{"formula": "rhombohedral SrSnF4", "sg": "R-3m, rhombohedral", "xc": "SevenNet-l3i5 (machine-learned potential)", "bulk elastic modulus [GPa]": 68}
{"formula": "rhombohedral B4AlNSb4", "sg": "R3m, rhombohedral", "xc": "DFT (PBEsol)", "bulk elastic modulus [GPa]": 107}
{"formula": "tetragonal InGaAl2Sb4", "sg": "P-4m2, tetragonal", "xc": "DFT (r2SCAN)", "bulk elastic modulus [GPa]": 52}
{"formula": "monoclinic Ti5SnAs6", "sg": "C2/m, monoclinic", "xc": "SevenNet-0 (machine-learned potential)", "bulk elastic modulus [GPa]": 101}
{"formula": "orthorhombic Ag2MgGeS4", "sg": "Aem2, orthorhombic", "xc": "MACE-MPA-0+D3(BJ) (machine-learned potential)", "bulk elastic modulus [GPa]": 59}
{"formula": "wurtzite CdO", "sg": "P63mc", "xc": "DFT (r2SCAN)", "bulk elastic modulus [GPa]": 101, "experiment": "CdO (Fm-3m): bulk modulus = 140 GPa"}
{"formula": "cubic Cs2CdPbH6", "sg": "Fm-3m, cubic", "xc": "PET-MAD-S 1.6 (machine-learned potential)", "bulk elastic modulus [GPa]": 30}
{"formula": "Hf3WC4", "sg": "Pm-3m", "xc": "MACE-MPA-0 (machine-learned potential)", "bulk elastic modulus [GPa]": 315}